Simulation summary

Within ωB97X-D3(BJ), the gas-phase oxidative addition RhCl(CO)2 + H2 → RhH2Cl(CO)2 is found to have a transition-state entropy at 298 K and 1 bar (relative to the separated reactants, singlet path, step 2 of 2) of -124.3 J/(mol K) and a zero-point contribution to the transition-state enthalpy (relative to the separated reactants, singlet path, step 2 of 2) of 11.1 kJ/mol.

Within ωB97X-D3(BJ), the exchange reaction CuCl(g) + Al(C2H5)3(g) → Cu(C2H5)(g) + Al(C2H5)2Cl(g) is found to have a transition-state entropy at 298 K and 1 bar (relative to the separated reactants, singlet path, step 2 of 2) of -182.7 J/(mol K) and a zero-point contribution to the transition-state enthalpy (relative to the separated reactants, singlet path, step 2 of 2) of 4.5 kJ/mol.

the gas-phase reaction Hf(CH3O)3Cp + HOSiH2OSiH2OH → Hf(OSiH2OSiH2OH)(CH3O)3 + CpH (path: direct proton transfer from the second OH; second reactant: a molecular model of a pair of neighbouring silanols; surface modeled: silica) was studied in ωB97X-D3(BJ), where its transition-state entropy at 298 K and 1 bar (relative to the separated reactants, singlet path, step 1 of 2) equals -229.7 J/(mol K) and its zero-point contribution to the transition-state enthalpy (relative to the separated reactants, singlet path, step 1 of 2) equals -6.8 kJ/mol.

Within ωB97X-D3(BJ), the gas-phase oxygen atom transfer (OAT) reaction of RhCl(CO)2 with N2O forming RhOCl(CO)2 and N2 is found to have a transition-state entropy at 298 K and 1 bar (relative to the separated reactants, triplet path) of -143.3 J/(mol K) and a zero-point contribution to the transition-state enthalpy (relative to the separated reactants, triplet path) of -4.9 kJ/mol.

the gas-phase reaction SiCl3(CH2CH2CH3) + Si(NH2)4 → Si(NH2)3(NHSiCl2(CH2CH2CH3)) + HCl (second reactant: a molecular model of an amino group; surface modeled: silicon nitride) was studied in ωB97X-D3(BJ), where its transition-state entropy at 298 K and 1 bar (relative to the separated reactants, singlet path, step 2 of 2) equals -178.4 J/(mol K) and its zero-point contribution to the transition-state enthalpy (relative to the separated reactants, singlet path, step 2 of 2) equals -4.8 kJ/mol.

the gas-phase ligand exchange TiCpCl3 + AlH3 → TiHCpCl2 + AlH2Cl was studied in ωB97X-D3(BJ), where its transition-state entropy at 298 K and 1 bar (relative to the separated reactants, singlet path, step 2 of 2) equals -170.2 J/(mol K) and its zero-point contribution to the transition-state enthalpy (relative to the separated reactants, singlet path, step 2 of 2) equals 11.1 kJ/mol.

the gas-phase ligand exchange Ta((CH3)3CN)(N(CH3)2)3 + AlH3 → TaH((CH3)3CN)(N(CH3)2)2 + AlH2(N(CH3)2) was studied in ωB97X-D3(BJ), where its transition-state entropy at 298 K and 1 bar (relative to the separated reactants, singlet path, step 2 of 2) equals -179.9 J/(mol K) and its zero-point contribution to the transition-state enthalpy (relative to the separated reactants, singlet path, step 2 of 2) equals 15.8 kJ/mol.

gas-phase SiH2Cl2 activation by RhCl(CO) through oxidative addition to yield RhH(SiHCl2)Cl(CO) was studied in ωB97X-D3(BJ), where its transition-state entropy at 298 K and 1 bar (relative to the separated reactants, triplet path, step 2 of 2) equals -143.8 J/(mol K) and its zero-point contribution to the transition-state enthalpy (relative to the separated reactants, triplet path, step 2 of 2) equals -6.3 kJ/mol.

Within ωB97X-D3(BJ), the exchange reaction Ta(CH3)3Cl2(g) + AlH3(g) → TaH(CH3)2Cl2(g) + AlH2(CH3)(g) is found to have a transition-state entropy at 298 K and 1 bar (relative to the separated reactants, singlet path, step 2 of 2) of -157.5 J/(mol K) and a zero-point contribution to the transition-state enthalpy (relative to the separated reactants, singlet path, step 2 of 2) of 13.1 kJ/mol.

the gas-phase ligand exchange Rh(hfac)(CO)2 + Al(CH3)3 → Rh(CH3)(CO)2 + Al(hfac)(CH3)2 (hfac: hexafluoroacetylacetonate) was studied in ωB97X-D3(BJ), where its transition-state entropy at 298 K and 1 bar (relative to the separated reactants, singlet path, step 1 of 2) equals -191.6 J/(mol K) and its zero-point contribution to the transition-state enthalpy (relative to the separated reactants, singlet path, step 1 of 2) equals 4.4 kJ/mol.

the exchange reaction TiBr4(g) + Al(CH3)3(g) → Ti(CH3)Br3(g) + Al(CH3)2Br(g) was studied in ωB97X-D3(BJ), where its transition-state entropy at 298 K and 1 bar (relative to the separated reactants, singlet path, step 2 of 2) equals -173.3 J/(mol K) and its zero-point contribution to the transition-state enthalpy (relative to the separated reactants, singlet path, step 2 of 2) equals 5.3 kJ/mol.

the gas-phase protolysis Ru(C2H5)Cp(CO)2 + HCl → RuCpCl(CO)2 + C2H6 was studied in ωB97X-D3(BJ), where its transition-state entropy at 298 K and 1 bar (relative to the separated reactants, singlet path, step 1 of 2) equals -144.9 J/(mol K) and its zero-point contribution to the transition-state enthalpy (relative to the separated reactants, singlet path, step 1 of 2) equals -0.8 kJ/mol.

the gas-phase reaction Al(CH3CH(CH3)O)(CH3)2 + Si(OH)3(Si(OH)3) → Al(Si(OH)3)(CH3)2 + Si(OH)3(OCH(CH3)2) (second reactant: a molecular model of an oxygen vacancy, which is an Si-Si bond; surface modeled: silica) was studied in ωB97X-D3(BJ) (remark: another of the model's groups binds in the highest saddle, which may lie too low), where its transition-state entropy at 298 K and 1 bar (relative to the separated reactants, singlet path, step 2 of 2) equals -245.1 J/(mol K) and its zero-point contribution to the transition-state enthalpy (relative to the separated reactants, singlet path, step 2 of 2) equals 10.2 kJ/mol.

the gas-phase ligand exchange Rh(C2H4)2Cp + AlH3 → RhH(C2H4)2 + AlH2Cp was studied in ωB97X-D3(BJ), where its transition-state entropy at 298 K and 1 bar (relative to the separated reactants, singlet path, step 1 of 2) equals -166.7 J/(mol K) and its zero-point contribution to the transition-state enthalpy (relative to the separated reactants, singlet path, step 1 of 2) equals 6.4 kJ/mol.

Within ωB97X-D3(BJ), the gas-phase protolysis Pt(MeCp)(CH3)3 + HCOOH → Pt(HCOO)(MeCp)(CH3)2 + CH4 is found to have a transition-state entropy at 298 K and 1 bar (relative to the separated reactants, singlet path, step 2 of 2) of -178.1 J/(mol K) and a zero-point contribution to the transition-state enthalpy (relative to the separated reactants, singlet path, step 2 of 2) of -0.5 kJ/mol.

Within ωB97X-D3(BJ), gas-phase SiH4 activation by IrCl3 through oxidative addition to yield IrH(SiH3)Cl3 (remark: spin-contaminated) is found to have a transition-state entropy at 298 K and 1 bar (relative to the separated reactants, singlet path, step 1 of 2) of -132.6 J/(mol K) and a zero-point contribution to the transition-state enthalpy (relative to the separated reactants, singlet path, step 1 of 2) of 2.1 kJ/mol.